Q: What does ωB97X-D3(BJ) give for gaseous TiF3(NH2)⁻ (doublet, anion of: amidotrifluorotitanium)?
A: The Hirshfeld charge of the titanium atom is 0.42 e, the least positive Hirshfeld partial charge among the fluorine atoms is -0.38 e, the highest net charge on an individual fluorine atom from Hirshfeld population analysis is -0.37 e, the Hirshfeld group charge q(NH2) of the amido ligand is -0.31 e, the Hirshfeld spin density on Ti is 0.90 and the minimum Hirshfeld spin population on any F atom is 0.01.

Q: What does r2SCAN+SOC give for Na2CdSn in P63/mmc (r2SCAN structure) (remark: its Fermi surface is small, so slight doping could change this greatly)?
A: The average Fermi velocity is 4.21 ×10⁵ m/s.

Q: What does rev-vdW-DF2 give for N in place of one Al atom 4.3 Å below the Al/Rh-terminated RhAl(110) surface (N relaxes off the site) (remark: this method missed its lab check on pure metals)?
A: The E$_{form}$(N_Al) with respect to NH$_3$(g) − 3/2 H$_2$(g) and solid Al is 5.68 eV.

Task: estimate the HSE06//r2SCAN+rVV10 result for the removal of one surface atom as GeCl(g) on initially clean Ge(100)-p(2×2) with buckled dimers after adsorption of 6.3 Cl atoms per nm² (surface area of 1.28 nm² per cell) (remark: not checked against measurements; an upper bound).
Answer: lowest removal energy found among the sites, with any ligands supplied by the surface 4.50 eV

Q: What does PBE0-D3(BJ)//ωB97X-D3(BJ) give for the gas-phase abstraction Rh(C2H4)2(acac) + OH → Rh(CH3C(O)CHC(CH2)O)(C2H4)2 + H2O (acac: acetylacetonate) (remark: the same calculation in ωB97M-V missed its lab check on transition metals' reaction enthalpies)?
A: The 298 K reaction enthalpy is -98.5 kJ mol⁻¹.

Q: What does scalar-relativistic Hartree-Fock give for the Ti + I system (two neutral atoms in free space) (lowest electronic state found, head-on collision, vs. center-of-mass energy) (remark: not checked against measurements)?
A: The distance of closest approach at 1 eV is 2.092 angstrom, the distance of closest approach at 3 eV is 1.986 angstrom, the distance of closest approach at 10 eV is 1.771 angstrom, the distance of closest approach at 30 eV is 1.492 angstrom, the distance of closest approach at 100 eV is 1.159 angstrom and the distance of closest approach at 300 eV is 0.879 angstrom.

Q: What does r2SCAN give for a-In-Ga-Zn-O (In:Ga:Zn = 2:1:1) containing an H_i defect (q = -1, O–H group with O–Zn = 2.05, 2.11 Å, O–In = 2.23 Å, H···O = 1.97 Å to the next O) (remark: a learned potential made the glass; this method's wavenumbers just missed their lab check)?
A: The ω(O-H), harmonic stretch is 3541 cm^-1, the r(O–H) is 0.976 angstrom and the Bader atomic charge of H is 0.61 e.

Task: estimate the r2SCAN on HSE06 geometries result for a vacancy–Cl defect pair ($\mathrm{V_{O}}$–$\mathrm{Cl_{O}}$) in baddeleyite (O$_2$Zr) (charge -2, spin 1/2, on the O site with 4 Zr at a mean 2.21 Å and the O site with 3 Zr at a mean 2.09 Å, about C1 symmetry, nucleus: Zr with 5 O at 2.13 to 2.45 Å and 1 Cl at 2.41 Å, 3.19 Å from the atom with the most spin).
Answer: site spin magnetisation (Voronoi-cell integration) 0.207 electrons

Q: What does B3LYP-D4/C-PCM with no outer waters give for [MoO$_3$F$_2$(H$_2$O)]²⁻(aq) (distorted octahedral, S = 0)?
A: The d(O–H) of the most positively charged hydrogen is 0.971 angstrom, the E$_{ZPE}$ is 94.9 kJ mol⁻¹ and the ligancy of Mo is 6.

Task: estimate the PBEsol result for the band of the bend of OH bonded to Si (mixed with the motion of the slab's own bonds; the 3rd highest in wavenumber of 3 such; one mode per cell) at the reacting site after the step O-H* + HfCp(NMe2)3 → O-Hf(C5H5)(NMe2)2* + HNMe2 on hydroxylated α-cristobalite SiO$_2$(101) (single silanols, 4.9 OH/nm²) (in-plane cell area of 1.6 nm²) (remark: not checked against measurements; the product may have lower forms).
Answer: IR intensity per cell with the field normal to the surface 3.1 km/mol

Task: estimate the PBEsol ΔSCF on r2SCAN+rVV10 geometries result for a P atom (bonded to 3 H, and to Hf of the surface) of intact adsorbed PH3 on hydroxylated monoclinic HfO$_2$($\bar{1}$11) surface (2.3 terminal OH/nm², 2.3 bridging OH/nm²) (surface coverage 0.76 nm⁻²) (remark: its lab check passed, but had no case like this).
Answer: P 2p3/2 core ionization energy (relative to the vacuum level of the surface with no adsorbate, calibrated using one experimental peak) 136.29 eV

Q: What does HSE06 (partly with r2SCAN force constants) + T-matrix and Boltzmann transport give for Y incorporated on the Al sublattice in zinc blende AlP (charge q = 0, n$_{def}$ = 1×10²⁰ cm⁻³) (remark: the same calculation in r2SCAN missed its lab check; from a small supercell, whose images affect the defect strongly)?
A: The lattice thermal conductivity at 300 K with defect scattering from the mass difference only is 54.4 W/mK and the phonon thermal conductivity at 300 K with defect-induced force-constant changes but no mass difference is 51.9 W/mK.

Q: What does r2SCAN give for an O atom (bonded to 4 In; 3.51 Å from the defect) at interstitial H (charge -1; as H on metal; nearest metals In at 1.9 Å, In at 2.2 Å, In at 2.5 Å, In at 3.4 Å and In at 3.6 Å) in amorphous InGaZnO_x (In/Ga/Zn molar ratio 10/1/1) (remark: such values missed their lab check; a learned potential made the glass; usually not the lowest form at this charge; includes a lasting rearrangement of the glass)?
A: The C_Q (e²qQ/h) of ¹⁷O is 3.12 MHz and the η (EFG) is 0.29.

Q: What does transition-state theory with Eckart tunneling on PBE0-D3(BJ)//ωB97X-D3(BJ) give for the gas-phase silylation GaF3 + Si2H6 → Ga(SiH3)F2 + SiH3F (remark: not checked against measurements)?
A: The log10(k$_∞$/cm³ molecule⁻¹ s⁻¹) at 100 °C is -18.4, the log10(k$_∞$/cm³ molecule⁻¹ s⁻¹) at 200 °C is -17.5, the log10(k$_∞$/cm³ molecule⁻¹ s⁻¹) at 300 °C is -16.9 and the log10(k$_∞$/cm³ molecule⁻¹ s⁻¹) at 400 °C is -16.4.

Q: What does r2SCAN on r2SCAN+rVV10 geometries give for a surface Si atom (bonded to 4 C; 1.5 Å below the surface's top heavy atom; one of 8 alike) of bare 4H-SiC(11-20)?
A: The ground-state QTAIM charge of Si is 2.77 e, the net Bader charge of the core-ionized silicon atom, core-hole charge included is 1.78 e and the spread of the Si 2p3/2 initial-state shifts across like atoms (highest minus lowest) is 0.17 eV.

Q: What does r2SCAN+rVV10 give for a surface In atom (bonded to 4 O, and to 2 F of the adsorbate; 1.3 Å below the adsorbate-free surface's top heavy atom) beside reacted MoF6 (turned into F6MoO (with O from the slab, on In and Zn)) on am-InGaZnO$_4$ with a surface OH concentration of 6.9 per nm² (surface coverage 0.86 nm⁻²) (remark: one small patch, and a learned potential made the glass; the surface is metastable, as it has a lower form; other products may be lower)?
A: The shortest In–O bond is 2.02 angstrom, the longest In–O bond is 2.26 angstrom, the smallest r(In–F) to the adsorbed species is 2.26 angstrom and the longest In–F bond length to the adsorbate is 2.31 angstrom.

Q: What does r2SCAN+rVV10 give for planar-constrained hexagonal h-Al$_{0.67}$Sc$_{0.33}$N with 8.33% of the cations replaced by La (fully relaxed, single Al$_{28}$Sc$_{16}$La$_4$N$_{48}$ SQS)?
A: The effective coordination number of N is 4.2 and the mean bond length around N is 2.034 angstrom.

Task: estimate the HSE06 result for a vacancy–Mg defect pair ($\mathrm{V_{N}}$–$\mathrm{Mg_{Si}}$) in β-N$_4$Si$_3$ in P6$_3$/m (at the N site with 3 Si neighbors (average distance 1.73 Å), spin moment 0 μB in the +1 charge state and 1 μB in the 0 charge state) (remark: one charge is never the lowest (negative U); such values missed their lab check).
Answer: ΔE$_{rel}$ at q = +1, initial geometry q = 0 1.73 eV, S (q = +1, from the q = 0 geometry) 55, effective vibrational energy ħΩ of the charge +1 state along the +1/0 configuration coordinate 28 meV, ΔE$_{rel}$ at q = 0, initial geometry q = +1 2.17 eV, S (q = 0, from the q = +1 geometry) 54 and effective vibrational energy ħΩ of the charge 0 state along the +1/0 configuration coordinate 38 meV

Task: estimate the HSE06 (partly with r2SCAN force constants) + T-matrix and Boltzmann transport result for a Si substitutional in cubic diamond (C) (charge q = 0, n$_{def}$ = 1×10²⁰ cm⁻³) (remark: the same calculation in r2SCAN missed its lab check).
Answer: lattice thermal conductivity at 300 K with defect scattering from the mass difference only 1200 W/mK and phonon thermal conductivity at 300 K with defect-induced force-constant changes but no mass difference 1390 W/mK

Task: estimate the CCSD(T)//PBE0-D3(BJ) result for the gas-phase reaction AlH2(OEt) → AlH2(OH) + C2H4 (remark: not checked against measurements).
Answer: Δ‡H at 298 K (one step) 270.8 kJ mol⁻¹

Q: What does LDA on r2SCAN+rVV10 geometries give for Al in place of Hf at the head-to-tail 90° domain wall on (011) in polar orthorhombic (Pca21) HfO2 (a twin that exchanges b and c, by the operation (a,c,b), charge -1, defect at (0, 0, 0) of the non-polar parent's cell, one defect per 74 Å² of wall, wall moving with oxygen staying in its cation tetrahedron) (remark: not checked against measurements; the periodic cell distorts the wall's potential step; the wall slides freely from some places; uncorrected for its images' field, which can attract the wall)?
A: The energy barrier for the domain wall to step through the defect in the easier direction is 0.007 eV, the barrier to the wall stepping through the defect in the less favourable direction is 0.260 eV, the E$_a$ for domain-wall motion past the defect (overall, easy direction) is 0.394 eV and the overall activation energy for the domain wall to cross the defect, harder direction is 0.433 eV.

Q: What does PBE0-D3(BJ)/SMD//B3LYP-D4 with 12 explicit outer waters give for the aqueous equilibrium [Ge(OH)5]⁻ + H2O ⇌ [Ge(OH)6]²⁻ + H⁺ (remark: the same calculation in ωB97M-V/SMD missed its lab check; the method's mean absolute error on like measurements is 2.2 log units)?
A: The −log K$_a$ at 25 °C is 11.4.

Q: What does detailed balance with unit sticking on r2SCAN+rVV10//rev-vdW-DF2 give for CH$_2$CO on the (111) surface of iridium (remark: the same calculation in rev-vdW-DF2 missed its lab check on binding energies)?
A: The base-10 logarithm of the desorption rate constant in s⁻¹ at 200 °C is -4.2, the base-10 logarithm of the desorption rate constant in s⁻¹ at 300 °C is -0.3 and the base-10 logarithm of the desorption rate constant in s⁻¹ at 400 °C is 2.4.

Task: estimate the PBEsol result for Sn:Hf$_{0.5}$Zr$_{0.5}$O$_2$, tetragonal P42/nmc, 6.25% cation-site substitution with 1.56% O-site vacancies that are not charge-compensated (fully relaxed, single Hf$_{15}$Zr$_{15}$Sn$_2$O$_{63}$ SQS) (remark: not checked against measurements).
Answer: mean electronic dielectric constant 5.43

Q: What does rev-vdW-DF2 give for the band of the antisymmetric Si-C stretch of CH3 bonded to Si (mixed with the rock of CH3 bonded to Si; 2 modes per cell) at the reacting site after the step N-H* + SiMe3(NMe2) → N-SiMe3* + HNMe2 on Si(100)-(2×1), with one NH2 and one H on each dimer, and every NH2 on the same side of the row (1.2 nm² cell) (remark: the product may have lower forms)?
A: The mean bond distance of the stretching bonds is 1.881 angstrom.

Q: What does LAK on r2SCAN geometries give for an O atom (bonded to 1 Ga and 2 Zn; 3.87 Å from the defect) at interstitial H (charge -1; as a hydroxyl; nearest metals Zn at 2.3 Å, Zn at 2.4 Å, Ga at 2.6 Å, Ga at 2.6 Å and Ga at 2.9 Å) in amorphous GaZnO_x (Ga/Zn = 1/2) (remark: such values missed their lab check; a learned potential made the glass; metals trap two of the electrons, and in HSE06 such forms are almost never as stable as charge +1)?
A: The C_Q (e²qQ/h) of ¹⁷O is 4.86 MHz.

Task: estimate the HSE06 on r2SCAN geometries result for an O atom (bonded to 1 Ga and 2 Zn; to 1 In, 1 Ga and 2 Zn without the defect; 3.68 Å from the defect) at interstitial H (charge +1; as a hydroxyl; nearest metals Zn at 2.3 Å, Zn at 2.4 Å, Zn at 2.8 Å, In at 2.9 Å and Zn at 2.9 Å) in amorphous InGaZnO_x (In/Ga/Zn molar ratio 4/2/3) (remark: such values missed their lab check; a learned potential made the glass).
Answer: C_Q (e²qQ/h) of ¹⁷O 4.66 MHz

Task: estimate the PBEsol result for a rutile cell of 8 TiO$_2$ formula units in which cerium replaces 2 of the titanium atoms (one quasi-random cell, stress-free, space group P1, the ideal rutile cell's axes a ≤ b, single domain at 0 K and fixed strain) (remark: the same calculation in r2SCAN+rVV10 missed its lab check; the rutile cell is partly reconstructed; the cell is polar, so this may be a frozen ferroelectric's response; undoped rutile TiO2 comes out much too soft).
Answer: directionally averaged static relative permittivity ε$_r$ 64.2, a-axis static dielectric constant 71.5, static ε$_r$ along b 61.5 and static k value in the c direction 59.7

Q: What does r2SCAN+rVV10 give for the reaction NiCp2 → Ni(C5H5)* + C5H5* (NiCp2 = bis(cyclopentadienyl)nickel) on bare ruthenium(0001) (A = 1.01 nm² per cell) (remark: this method missed its lab check on barriers; a higher saddle may lie on the way; crowded by its periodic images)?
A: The apparent barrier (transition state vs. separated reactants) is -3.53 eV.

Task: estimate the r2SCAN+rVV10 result for LaAlO$_3$ crystallized in a perovskite lattice ((001) epitaxial film at a biaxial misfit strain of -3%, I4/mcm phase) (remark: not checked against measurements).
Answer: effective coordination number of Al 5.9, maximum displacement d$_{max}$ of Al from its ideal site 0.00 angstrom and maximum displacement d$_{max}$ of O from its ideal site 0.21 angstrom

Q: What does PBE0-D3(BJ)/SMD//B3LYP-D4 with 12 explicit outer waters give for the reaction of [Au(H$_2$O)$_4$]³⁺ with C$_3$H$_4$N$_2$ in water to yield [Au(C$_3$H$_4$N$_2$)(H$_2$O)$_3$]³⁺ and H$_2$O (ligand, in any protonation state: imidazole) (remark: the same calculation in ωB97M-V/SMD missed its lab check; the method's mean absolute error on like measurements is 2.2 log units)?
A: The log10 of the association constant at 25 °C is 13.4.

Q: What does LDA give for Ti-substituted Pca2₁ HfO$_2$, 6.25% of cation sites ((001) film, -1% epitaxial strain, one Hf$_{30}$Ti$_2$O$_{64}$ SQS supercell) (remark: not checked against measurements)?
A: The cell length a is 5.118 angstrom, the unit-cell dimension along the b axis is 4.908 angstrom and the c-axis lattice parameter is 5.016 angstrom.